| Compound | Space group | Theory | Theoretical band gap [eV] |
|---|---|---|---|
| ordered CdPbS0.5Se1.5 | P3m1, trigonal | HSE12 | 1.9 |
| ordered LiSr0.5Ca0.5As | P-3m1, trigonal | QSGW | 2.2 |